First-principles data

transition-state theory on ωB97M-V//r2SCAN+rVV10 run on a-Al2O3 slab with 7.2 surface OH per nm², diethylzinc adsorbed on a full inhibitor layer of aniline (bound by aniline + OH* → C6H6N* + H2O; 4.5 per nm²), at a gas pressure of 10 Pa, in a 1.11 nm² simulation cell (remark: not checked against measurements; one patch of a glass that a learned potential made; the slab has a lower form; with estimated vibrations) finished: log10(θ) at adsorption-desorption equilibrium for the intact molecule, 250 °C, reactions ignored = -8.6
HSE06-D3(BJ)//r2SCAN+rVV10 run on a-HfO2 with 6.7 F/nm², reaction MoO2Cl2 → MoO2Cl* + Cl* (with one of the surface's O pulled off it and onto the Mo in the product's settled form), 1.19 nm² surface unit cell (remark: r2SCAN+rVV10 missed its lab check on barriers; one patch of a glass that a learned potential made; the slab has a lower form) finished: transition-state level, with the zero of energy at the separated reactants = -1.06 eV
transition-state theory on rev-vdW-DF2//r2SCAN+rVV10 run on W(110) (clean surface), reaction [C4H9S]* + Ta(NtBu)(NMe2)3 → NMe2* + [C4H9S]Ta(NtBu)(NMe2)2 (Ta(NtBu)(NMe2)3 = (tert-butylimido)tris(dimethylamido)tantalum) at a full inhibitor layer of butanethiol (bound by BuSH → C4H9S* + ½ H2; 6.1 per nm²), at a gas pressure of 10 Pa, in a 1.48 nm² simulation cell (remark: not checked against measurements; an inhibitor lifts off the surface, over an unknown barrier; from a constrained structure, not a true saddle; the final products' energy is unknown; with estimated vibrations) finished: log10 of the site-normalised net rate (s⁻¹) at 150 °C, parallel reactions not considered = -115.5, log10 of the site-normalised net rate (s⁻¹) at 250 °C, parallel reactions not considered = -94.7, log10 of the site-normalised net rate (s⁻¹) at 350 °C, parallel reactions not considered = -80.6
optB88-vdW//r2SCAN+rVV10 run on α-cristobalite SiO2(101) with 4.9 NH2 per nm², reaction N-H* + HfCp(NMe2)3 → N-Hf(NMe2)3* + CpH (HfCp(NMe2)3 = (cyclopentadienyl)tris(dimethylamido)hafnium), 1.63 nm² cell (remark: not checked against measurements; the slab has a lower form; the surface is metastable, as it has a lower form) finished: energy of the adsorbed products relative to the separated reactants = -0.66 eV, energy of the separated products relative to the separated reactants = -0.12 eV, desorption energy E_des of the gas-phase product = 0.54 eV
transition-state theory on optB88-vdW//r2SCAN+rVV10 run on Cu(111) (clean surface), bis(cyclopentadienyl)dimethylhafnium adsorbed on a full inhibitor layer of aniline (bound by aniline → C6H6N* + ½ H2; 5.4 per nm²), less one molecule per cell,, 1.48 nm² surface unit cell (remark: not checked against measurements; with estimated vibrations) finished: lg(k_des/s⁻¹), molecular desorption, T = 150 °C = 10.2, lg(k_des/s⁻¹), molecular desorption, T = 250 °C = 11.6, lg(k_des/s⁻¹), molecular desorption, T = 350 °C = 12.6
transition-state theory on optB88-vdW//r2SCAN+rVV10 run on bare TiN(100), hydridodimethylaluminium adsorbed on a full inhibitor layer of aniline (bound by aniline → C6H6N* + ½ H2; 4.5 per nm²), 1.78 nm² cell, gas at 10 Pa (remark: not checked against measurements; with estimated vibrations) finished: log10(θ) at adsorption-desorption equilibrium for the intact molecule, 250 °C, reactions ignored = -9.4
optB88-vdW//r2SCAN+rVV10 run on hydroxylated wurtzite ZnO(0001), with 5.6 bridging OH per nm², reaction Ru(EtCp)2 → Ru(EtCp)* + EtCp* (Ru(EtCp)2 = bis(ethylcyclopentadienyl)ruthenium) at a full inhibitor layer of aniline (bound by aniline + OH* → C6H6N* + H2O; 4.9 per nm²), less one molecule per cell,, 1.44 nm² cell (remark: not checked against measurements; a structure isn't fully relaxed; a surface atom is drawn up, over an unknown barrier; from a constrained structure, not a true saddle; the polar slab has an unscreened field) finished: transition-state level, with the zero of energy at the separated reactants = 7.80 eV, barrier height measured from the adsorbed state = 8.69 eV, transition-state energy difference between the inhibited and uninhibited surfaces (inhibited − uninhibited, each at its best site) = 7.46 eV
transition-state theory on optB88-vdW//r2SCAN+rVV10 run on OH-terminated a-WO3 (4.1 OH/nm²) as a model for tungsten native oxide, reaction Mo(MeCp)(CO)2(NO) → Mo(CO)2(NO)* + MeCp* (Mo(MeCp)(CO)2(NO) = dicarbonyl(methylcyclopentadienyl)(nitrosyl)molybdenum), at a gas pressure of 10 Pa, in a 1.46 nm² simulation cell (remark: r2SCAN+rVV10 missed its lab check on sticking probabilities; from a constrained structure, not a true saddle; one patch of a glass that a learned potential made; the product can fall back, so it assumes a further step that takes 1 s; with estimated vibrations) finished: log10 of the site-normalised net rate (s⁻¹) at 150 °C, parallel reactions not considered = -14.3, log10 of the site-normalised net rate (s⁻¹) at 250 °C, parallel reactions not considered = -14.3, log10 of the site-normalised net rate (s⁻¹) at 350 °C, parallel reactions not considered = -14.3, log10 of the site-normalised net rate (s⁻¹) at 450 °C, parallel reactions not considered = -14.3